Computed values

Compound  System  Functional  Remark  Result
N at the Σ11 (332)[1$\bar{1}$0] symmetric tilt grain boundary in fcc Cu  interstitial, 3.34 solute atoms/nm²  r2SCAN + Landauer transport  this method missed its lab check on pure metals' clean boundaries; may not be converged  added area-specific resistance vs. the undoped boundary 0.295 fΩ m²; specific resistance (resistance × area) 0.478 fΩ m²; mean electron reflectivity 34.9 %; area-normalised Landauer conductance, G/A 0.7308 ×10¹⁵ S/m²
fcc Ir asymmetric Σ75 grain boundary (3 $\bar{4}$ 0)/(2 $\bar{1}$1 10) (52.2°) with interstitial O  number 3 of 132 candidate sites, most stable first, ranked by a machine-learned force field, solute areal density 0.9 nm⁻²  PBEsol + SOC + Landauer transport  the same calculation in r2SCAN missed its lab check on pure metals' clean boundaries  added area-specific resistance vs. the undoped boundary 0.066 fΩ m²; specific resistance (resistance × area) 0.678 fΩ m²; average electron reflection coefficient, incident from the (3 $\bar{4}$ 0) grain 57.0 %; average electron reflection coefficient, incident from the (2 $\bar{1}$1 10) grain 56.5 %; area-normalised Landauer conductance, G/A 0.8371 ×10¹⁵ S/m²
Cu-doped Σ9 (221)[1$\bar{1}$0] symmetric tilt grain boundary in bcc Mo  sitting substitutionally on Mo positions, solute excess counted as 3.36 solute atoms per nm²  r2SCAN + Landauer transport  this method missed its lab check on pure metals' clean boundaries; may not be converged  added area-specific resistance vs. the undoped boundary 0.103 fΩ m²; specific resistance (resistance × area) 0.997 fΩ m²; mean electron reflectivity 54.4 %; area-normalised Landauer conductance, G/A 0.5459 ×10¹⁵ S/m²
bcc W Σ5 (310)[001] symmetrical tilt grain boundary containing P  interstitial, 3.15 solute atoms/nm²  PBEsol + Landauer transport  the same calculation in r2SCAN missed its lab check on pure metals' clean boundaries; the solute changed the boundary's structure; may not be converged  added area-specific resistance vs. the undoped boundary 0.060 fΩ m²; specific resistance (resistance × area) 1.08 fΩ m²; mean electron reflectivity 50.8 %; area-normalised Landauer conductance, G/A 0.4683 ×10¹⁵ S/m²
Si at the Σ11 (332)[1$\bar{1}$0] symmetric tilt grain boundary in fcc Al  sitting substitutionally on Al positions, solute excess counted as 2.67 solute atoms per nm²  PBEsol + Landauer transport  the same calculation in r2SCAN missed its lab check on pure metals' clean boundaries; may not be converged  added area-specific resistance vs. the undoped boundary -0.012 fΩ m²; specific resistance (resistance × area) 0.299 fΩ m²; mean electron reflectivity 30.4 %; area-normalised Landauer conductance, G/A 1.019 ×10¹⁵ S/m²
Mo substituting for Al at the Σ5 (310)[001] symmetric tilt grain boundary in L12 Al3Sc  0.95 solute atoms per nm²  PBEsol + Landauer transport  the same calculation in r2SCAN missed its lab check on pure metals' clean boundaries; may not be converged  added area-specific resistance vs. the undoped boundary 0.12 fΩ m²; specific resistance (resistance × area) 1.88 fΩ m²; mean electron reflectivity 52.2 %; area-normalised Landauer conductance, G/A 0.2780 ×10¹⁵ S/m²
Cl at the (20$\bar{2}$1)[1$\bar{2}$10] symmetric tilt boundary in hexagonal close-packed Ru  sitting substitutionally on Ru positions, solute excess counted as 1.39 solute atoms per nm²  LAK + Landauer transport  the same calculation in r2SCAN missed its lab check on pure metals' clean boundaries; may not be converged  added area-specific resistance vs. the undoped boundary 0.080 fΩ m²; specific resistance (resistance × area) 0.546 fΩ m²; mean electron reflectivity 45.2 %; area-normalised Landauer conductance, G/A 0.8267 ×10¹⁵ S/m²